Task: estimate the r2SCAN with semicore states result for a Ga atom (bonded to 4 O at 1.84 to 1.92 Å) (the higher in coupling of 2 such) in amorphous In-Ga-Zn oxide (In:Ga:Zn = 2:3:1) (defect-free, quenched sample 6) (remark: such values missed their lab check; a learned potential made the glass).
Answer: quadrupole coupling C_Q of ⁷¹Ga 24.1 MHz

Task: estimate the LAK on r2SCAN geometries result for a Ga atom (bonded to 5 O; 3.94 Å from the defect) at an O vacancy (charge 0; the missing O was bonded to 1 In, 1 Ga and 2 Zn; nearest metals Zn at 1.7 Å, In at 1.7 Å, Zn at 1.8 Å, Ga at 2.4 Å and Ga at 3.6 Å) in amorphous In-Ga-Zn-O (In:Ga:Zn = 1:4:1) (remark: such values missed their lab check; a learned potential made the glass).
Answer: quadrupole coupling C_Q of ⁷¹Ga 16.2 MHz

Task: estimate the r2SCAN result for a Ga atom (bonded to 4 O; 3.43 Å from the defect) at an O vacancy (charge 0; the missing O was bonded to 3 Ga; nearest metals Ga at 1.7 Å, Ga at 2.2 Å, Ga at 2.2 Å, Ga at 3.4 Å and Ga at 3.5 Å) in amorphous In-Ga oxide (In:Ga = 1:5) (remark: such values missed their lab check; a learned potential made the glass; includes a lasting rearrangement of the glass; the sign means little, as η is near 1).
Answer: quadrupole coupling C_Q of ⁷¹Ga -13.7 MHz and field-gradient asymmetry η 0.90

Q: What does HSE06 on r2SCAN geometries give for a Ga atom (bonded to 4 O; 3.84 Å from the defect) at an O vacancy holding one H (charge +1; as H on metal; the missing O was bonded to 1 Ga and 2 Zn; nearest metals Ga at 1.7 Å, Zn at 2.0 Å, Zn at 2.2 Å, Zn at 2.9 Å and Zn at 3.8 Å) in amorphous gallium zinc oxide with an atomic Ga:Zn ratio of 1:1 (remark: such values missed their lab check; a learned potential made the glass)?
A: The quadrupole coupling C_Q of ⁷¹Ga is -14.6 MHz.

Q: What does HSE06 on r2SCAN geometries give for a Ga atom (bonded to 5 O; 3.22 Å from the defect) at interstitial H (charge -1; as a hydroxyl; nearest metals Zn at 2.3 Å, Ga at 2.3 Å, Ga at 2.4 Å, Ga at 2.7 Å and Ga at 3.0 Å) in amorphous gallium zinc oxide with an atomic Ga:Zn ratio of 5:1 (remark: such values missed their lab check; a learned potential made the glass; metals trap two of the electrons; includes a lasting rearrangement of the glass)?
A: The quadrupole coupling C_Q of ⁷¹Ga is -15.2 MHz.

Task: estimate the LAK on r2SCAN geometries result for a Ga atom (bonded to 4 O; 3.05 Å from the defect) at an O vacancy (charge 0; the missing O was bonded to 2 In and 1 Ga; nearest metals In at 1.7 Å, In at 1.9 Å, Ga at 2.6 Å, Ga at 3.1 Å and Ga at 3.4 Å) in amorphous In-Ga-Zn-O (In:Ga:Zn = 3:2:1) (remark: such values missed their lab check; a learned potential made the glass).
Answer: quadrupole coupling C_Q of ⁷¹Ga -20.5 MHz

Q: What does r2SCAN with semicore states give for a Ga atom (bonded to 4 O at 1.82 to 1.88 Å) in amorphous form of Ga2O3 (pristine structure from quench run 7) (remark: such values missed their lab check; a learned potential made the glass)?
A: The quadrupole coupling C_Q of ⁷¹Ga is 33.4 MHz.

Q: What does LAK on r2SCAN geometries give for a Ga atom (bonded to 5 O at 1.86 to 2.05 Å) in amorphous indium gallium oxide with an atomic In:Ga ratio of 1:1 (pristine structure from quench run 5) (remark: such values missed their lab check; a learned potential made the glass)?
A: The quadrupole coupling C_Q of ⁷¹Ga is -14.4 MHz.

Q: What does r2SCAN give for a Ga atom (bonded to 4 O; 3.16 Å from the defect) at an O vacancy holding one H (charge +1; as H on metal; the missing O was bonded to 1 In and 2 Zn; nearest metals Zn at 1.9 Å, Zn at 1.9 Å, In at 2.8 Å, Ga at 3.2 Å and Ga at 3.4 Å) in amorphous In-Ga-Zn-O (In:Ga:Zn = 1:1:2) (remark: such values missed their lab check; a learned potential made the glass)?
A: The quadrupole coupling C_Q of ⁷¹Ga is 30.9 MHz and the field-gradient asymmetry η is 0.68.

Q: What does r2SCAN give for a Ga atom (bonded to 4 O; 3.65 Å from the defect) at an O vacancy (charge +2; the missing O was bonded to 2 Ga and 1 Zn; nearest metals Ga at 1.9 Å, Zn at 2.3 Å, Ga at 2.6 Å, Zn at 3.2 Å and Zn at 3.2 Å) in amorphous In-Ga-Zn-O (In:Ga:Zn = 1:2:1) (remark: such values missed their lab check; a learned potential made the glass)?
A: The quadrupole coupling C_Q of ⁷¹Ga is 35.4 MHz and the field-gradient asymmetry η is 0.41.

Q: What does HSE06 on r2SCAN geometries give for a Ga atom (bonded to 4 O; 2.85 Å from the defect) at an O vacancy (charge +2; the missing O was bonded to 2 Ga and 1 Zn; nearest metals Zn at 2.3 Å, Ga at 2.9 Å, Ga at 2.9 Å, Zn at 3.0 Å and Zn at 3.2 Å) in amorphous gallium zinc oxide with an atomic Ga:Zn ratio of 1:5 (remark: such values missed their lab check; a learned potential made the glass; includes a lasting rearrangement of the glass)?
A: The quadrupole coupling C_Q of ⁷¹Ga is -15.5 MHz.

Task: estimate the LAK on r2SCAN geometries result for a Ga atom (bonded to 4 O at 1.81 to 1.92 Å) in amorphous gallium zinc oxide with an atomic Ga:Zn ratio of 2:1 (pristine structure from quench run 7) (remark: such values missed their lab check; a learned potential made the glass).
Answer: quadrupole coupling C_Q of ⁷¹Ga -23.3 MHz